Relaxed structures from a DFT study of P on C's site next to a vacancy of C in SiC (P63mc); 4H polytype

They can include metastable forms, forms that only their symmetry keeps from distorting, and reference structures, such as a clean host or a free molecule. Many lattices were held, and may come from another functional. Learned potentials proposed many of the starting structures, and made any amorphous part.

A supercell with the defect (46 C, 1 P and 48 Si atoms, charge -1), relaxed in r2SCAN:
95
Lattice="9.2337 5.3311 0 -9.2337 5.3311 0 0 5.3311 10.0772" pbc="T T T"
Si 1.518 2.628 0.004
Si -6.126 5.3 0.003
Si 1.588 7.959 0.003
Si -4.513 2.642 0.07
Si -1.535 2.864 0.057
Si 3.097 5.2 0.088
Si 0.117 10.547 0.063
C -1.55 2.694 1.919
C 1.519 2.661 1.896
C -6.17 5.339 1.893
C -0.009 5.347 1.886
C -3.086 5.353 1.89
C 6.061 5.379 1.891
C -4.635 8.01 1.883
C -1.561 8.025 1.869
C 1.538 7.999 1.893
C -0.001 10.652 1.919
C 3.024 5.31 1.971
C 4.602 8.044 1.958
Si -0.01 1.779 2.526
Si 1.511 4.437 2.545
Si -4.631 4.464 2.531
Si -1.544 4.467 2.521
Si 4.602 4.456 2.545
Si -6.161 7.115 2.521
Si -3.094 7.135 2.502
Si -0.016 7.13 2.502
Si 3.071 7.104 2.537
Si 6.125 7.112 2.536
Si -1.615 9.815 2.466
Si 1.541 9.767 2.544
C -1.524 4.442 4.388
C 1.536 4.423 4.428
C -6.153 7.104 4.422
C -3.077 7.116 4.389
C -0.002 7.112 4.398
C 3.074 7.098 4.428
C 6.157 7.123 4.432
C -4.621 9.762 4.442
C -1.548 9.795 4.381
C 1.544 9.765 4.429
C 4.608 9.781 4.406
C 0.002 12.435 4.417
Si -3.076 5.323 4.969
Si 0.011 5.324 5.007
Si -1.544 8.027 4.989
Si 1.538 7.989 5.043
Si 4.612 8.003 5.038
Si 7.697 8.002 5.038
Si -3.082 10.672 5.034
Si -0.003 10.66 5.034
Si 3.079 5.318 5.051
Si -7.691 7.985 5.051
Si -4.611 7.988 5.056
Si 3.087 10.661 5.054
C 6.195 10.616 6.79
C 0.034 5.312 6.884
C -4.589 7.97 6.942
C -1.533 8.026 6.87
C 1.536 7.98 6.93
C 4.609 7.992 6.914
C -6.145 10.642 6.941
C 3.1 10.643 6.933
C -3.066 10.669 6.925
C 0.016 10.661 6.929
C -1.523 13.326 6.921
C 1.559 13.311 6.938
Si -1.532 6.214 7.324
Si 0.004 8.885 7.549
Si 1.548 6.202 7.556
Si -6.124 8.854 7.575
Si -3.071 8.896 7.56
Si 3.075 8.871 7.568
Si 6.154 8.879 7.551
Si 1.579 11.534 7.568
Si 4.716 11.479 7.556
Si -4.61 11.554 7.559
Si -1.527 11.559 7.56
Si 0.015 14.203 7.552
C 6.085 8.892 9.402
C 0.033 14.167 9.449
P -1.725 6.166 9.469
C 1.547 6.18 9.455
C -6.109 8.84 9.469
C 3.023 8.798 9.452
C 0.024 8.923 9.451
C -3.061 8.984 9.454
C -4.624 11.549 9.455
C 1.617 11.528 9.465
C -1.515 11.587 9.454
Si 5.332 10.986 9.877
Si 4.612 7.999 10.054
Si -3.072 10.72 10.073
Si 0.035 10.698 10.074
Si -1.592 13.387 10.051

A supercell with the defect (46 C, 1 P and 48 Si atoms, charge -1), relaxed in HSE06:
95
Lattice="9.2337 5.3311 0 -9.2337 5.3311 0 0 5.3311 10.0772" pbc="T T T"
Si 1.516 2.627 0.004
Si -6.124 5.3 0.001
Si 1.59 7.959 0.002
Si -1.537 2.867 0.057
Si 3.1 5.196 0.09
Si 4.722 7.966 0.07
Si 0.12 10.546 0.063
C -1.551 2.694 1.919
C 1.518 2.661 1.896
C -6.171 5.34 1.893
C -0.01 5.347 1.886
C -3.087 5.353 1.89
C 6.059 5.378 1.88
C -4.637 8.011 1.883
C -1.562 8.025 1.869
C 1.537 7.999 1.893
C -0.002 10.653 1.919
C 3.021 5.31 1.973
C 4.6 8.045 1.959
Si -0.011 1.779 2.526
Si 1.509 4.436 2.546
Si -4.633 4.464 2.53
Si -1.545 4.468 2.521
Si 4.6 4.456 2.545
Si -6.162 7.115 2.521
Si -3.095 7.136 2.501
Si -0.016 7.131 2.502
Si 3.071 7.105 2.537
Si 6.123 7.113 2.533
Si -1.616 9.815 2.464
Si 1.54 9.767 2.544
C -1.524 4.442 4.388
C 1.535 4.423 4.429
C -6.154 7.104 4.422
C -3.077 7.116 4.389
C -0.003 7.112 4.398
C 3.074 7.099 4.428
C 6.157 7.122 4.43
C -4.621 9.762 4.442
C -1.549 9.796 4.379
C 1.544 9.766 4.429
C 4.607 9.781 4.406
C 0.001 12.435 4.418
Si -3.077 5.324 4.967
Si 0.011 5.325 5.007
Si -1.545 8.028 4.987
Si 1.537 7.989 5.043
Si 4.612 8.004 5.036
Si 7.696 8.003 5.038
Si -3.082 10.672 5.034
Si -0.003 10.661 5.034
Si 3.078 5.318 5.051
Si -7.692 7.985 5.051
Si -4.611 7.987 5.056
Si 3.086 10.661 5.055
C 6.195 10.617 6.789
C 0.034 5.313 6.884
C -4.589 7.969 6.943
C -1.534 8.027 6.869
C 1.535 7.98 6.93
C 4.609 7.993 6.914
C -6.144 10.642 6.941
C 3.1 10.643 6.932
C -3.067 10.669 6.925
C 0.016 10.662 6.93
C -1.525 13.327 6.922
C 1.559 13.312 6.938
Si -1.533 6.216 7.32
Si 0.004 8.886 7.548
Si 1.548 6.202 7.556
Si -6.123 8.854 7.576
Si -3.072 8.895 7.56
Si 3.075 8.872 7.568
Si 6.152 8.884 7.55
Si 1.58 11.534 7.568
Si 4.717 11.477 7.562
Si -4.609 11.554 7.558
Si -1.527 11.559 7.559
Si 0.014 14.204 7.552
C 6.082 8.906 9.406
C 0.033 14.166 9.449
P -1.724 6.167 9.468
C 1.548 6.18 9.455
C -6.107 8.84 9.47
C 3.021 8.797 9.451
C 0.023 8.925 9.451
C -3.063 8.984 9.454
C 1.622 11.528 9.465
C -4.623 11.551 9.454
C -1.516 11.589 9.454
Si 5.346 10.958 9.896
Si 4.609 8 10.054
Si -3.072 10.721 10.072
Si 0.037 10.699 10.073
Si -1.592 13.389 10.051

A supercell with the defect (46 C, 1 P and 48 Si atoms, charge -1), relaxed in PBEsol:
95
Lattice="9.2337 5.3311 0 -9.2337 5.3311 0 0 5.3311 10.0772" pbc="T T T"
Si 1.513 2.626 0.004
Si -6.121 5.298 0.001
Si 1.591 7.96 0.001
Si -1.538 2.869 0.058
Si 3.107 5.199 0.084
Si 4.72 7.948 0.061
Si 0.126 10.546 0.062
C -1.552 2.693 1.92
C 1.517 2.661 1.896
C -6.172 5.34 1.892
C -0.011 5.348 1.884
C -3.088 5.353 1.889
C 6.059 5.374 1.864
C -4.639 8.011 1.883
C -1.563 8.025 1.869
C 1.537 8 1.892
C -0.002 10.653 1.92
C 3.021 5.312 1.97
C 4.598 8.042 1.954
Si -0.013 1.78 2.526
Si 1.507 4.437 2.544
Si -4.633 4.464 2.527
Si -1.546 4.469 2.521
Si 4.596 4.454 2.546
Si -6.165 7.115 2.522
Si -3.096 7.135 2.501
Si -0.017 7.131 2.501
Si 3.07 7.105 2.535
Si 6.122 7.113 2.529
Si -1.616 9.815 2.461
Si 1.54 9.767 2.545
C -1.526 4.443 4.389
C 1.536 4.423 4.428
C -6.155 7.104 4.421
C -3.078 7.117 4.389
C -0.003 7.113 4.397
C 3.074 7.099 4.427
C 6.156 7.121 4.426
C -4.62 9.762 4.441
C -1.55 9.798 4.375
C 1.544 9.766 4.429
C 4.606 9.781 4.405
C 0 12.436 4.418
Si -3.08 5.326 4.969
Si 0.01 5.326 5.007
Si -1.545 8.029 4.986
Si 1.537 7.989 5.042
Si 4.611 8.005 5.035
Si 7.694 8.004 5.038
Si -3.082 10.672 5.034
Si -0.004 10.661 5.033
Si 3.078 5.319 5.05
Si -7.693 7.986 5.052
Si -4.612 7.986 5.059
Si 3.086 10.662 5.056
C 6.189 10.621 6.795
C 0.034 5.313 6.885
C -4.592 7.968 6.945
C -1.535 8.03 6.868
C 1.535 7.98 6.929
C 4.61 7.995 6.914
C -6.144 10.643 6.94
C 3.099 10.645 6.933
C -3.067 10.669 6.924
C 0.014 10.663 6.929
C -1.529 13.329 6.924
C 1.557 13.313 6.938
Si -1.533 6.218 7.32
Si 0.003 8.887 7.548
Si 1.549 6.203 7.556
Si -6.125 8.856 7.575
Si -3.074 8.895 7.56
Si 3.074 8.873 7.567
Si 6.15 8.89 7.552
Si 1.578 11.536 7.566
Si 4.709 11.48 7.578
Si -4.609 11.555 7.557
Si -1.529 11.56 7.559
Si 0.013 14.205 7.552
C 3.018 8.797 9.449
C 0.023 8.927 9.45
C 6.078 8.927 9.417
C 0.032 14.165 9.448
P -1.723 6.165 9.471
C 1.553 6.18 9.453
C -6.106 8.839 9.469
C -3.069 8.98 9.452
C 1.628 11.529 9.463
C -4.62 11.554 9.453
C -1.516 11.591 9.454
Si 5.373 10.91 9.923
Si 4.604 8.001 10.056
Si -3.072 10.719 10.072
Si 0.04 10.702 10.072
Si -1.593 13.392 10.052

A supercell with the defect (46 C, 1 P and 48 Si atoms, charge -1), relaxed in RPBE:
95
Lattice="9.2337 5.3311 0 -9.2337 5.3311 0 0 5.3311 10.0772" pbc="T T T"
Si 1.514 2.627 0.004
Si -6.122 5.297 0.001
Si 1.59 7.96 0.001
Si -1.537 2.868 0.057
Si 3.107 5.202 0.083
Si 4.721 7.946 0.061
Si 0.124 10.547 0.062
C -1.552 2.693 1.92
C 1.517 2.661 1.896
C -6.172 5.34 1.892
C -0.011 5.348 1.885
C -3.088 5.353 1.889
C 6.06 5.375 1.866
C -4.638 8.011 1.883
C -1.562 8.025 1.869
C 1.536 8 1.892
C -0.003 10.653 1.92
C 3.021 5.313 1.97
C 4.598 8.042 1.954
Si -0.013 1.779 2.526
Si 1.508 4.437 2.544
Si -4.633 4.463 2.527
Si -1.546 4.468 2.521
Si 4.598 4.455 2.545
Si -6.164 7.115 2.522
Si -3.096 7.136 2.501
Si -0.017 7.131 2.501
Si 3.07 7.105 2.535
Si 6.122 7.112 2.529
Si -1.617 9.815 2.462
Si 1.54 9.768 2.545
C -1.526 4.443 4.389
C 1.536 4.423 4.428
C -6.155 7.104 4.421
C -3.078 7.117 4.389
C -0.004 7.113 4.397
C 3.073 7.099 4.427
C 6.156 7.121 4.426
C -4.62 9.761 4.441
C -1.549 9.797 4.376
C 1.544 9.766 4.429
C 4.606 9.781 4.404
C 0 12.436 4.418
Si -3.079 5.326 4.968
Si 0.01 5.326 5.007
Si -1.545 8.028 4.986
Si 1.537 7.989 5.042
Si 4.611 8.004 5.035
Si 7.694 8.003 5.038
Si -3.082 10.672 5.033
Si -0.004 10.661 5.034
Si 3.078 5.318 5.05
Si -7.693 7.986 5.052
Si -4.612 7.986 5.059
Si 3.087 10.662 5.057
C 6.189 10.62 6.794
C 0.035 5.313 6.885
C -4.591 7.966 6.946
C -1.535 8.03 6.869
C 1.535 7.98 6.93
C 4.61 7.994 6.914
C -6.144 10.642 6.941
C 3.1 10.645 6.935
C -3.067 10.668 6.924
C 0.015 10.663 6.929
C -1.528 13.329 6.924
C 1.557 13.313 6.938
Si -1.533 6.218 7.321
Si 0.003 8.886 7.548
Si 1.549 6.203 7.556
Si -6.125 8.855 7.576
Si -3.074 8.894 7.56
Si 3.074 8.873 7.568
Si 6.15 8.889 7.552
Si 1.578 11.535 7.567
Si 4.712 11.479 7.581
Si -4.609 11.555 7.558
Si -1.529 11.56 7.559
Si 0.013 14.205 7.552
C 3.019 8.798 9.449
C 0.024 8.926 9.449
C 6.079 8.925 9.415
C 0.032 14.165 9.448
P -1.723 6.165 9.471
C 1.552 6.18 9.453
C -6.105 8.837 9.469
C -3.068 8.98 9.452
C 1.626 11.529 9.464
C -4.621 11.554 9.454
C -1.517 11.591 9.454
Si 5.364 10.927 9.91
Si 4.606 8.002 10.056
Si -3.073 10.719 10.072
Si 0.039 10.701 10.072
Si -1.594 13.393 10.051
